Computed values

| Formula | Symmetry | Theory | Remark | Result |
|---|---|---|---|---|
| cadmium silicon phosphide | I-42d | BLYP | without LO-TO splitting | highest-frequency Γ mode without LO–TO splitting 431 1/cm |
| Cd4ZnSe2Te3 | R3m | Stillinger-Weber (force field) | - | Voigt–Reuss–Hill shear modulus 24.20 GPa; aggregate Young's modulus Y (VRH) 62.40 GPa; elastic stiffness constant C11 83.08 GPa; elastic stiffness constant C12 33.04 GPa; elastic stiffness constant C13 30.75 GPa; elastic stiffness constant C33 88.62 GPa |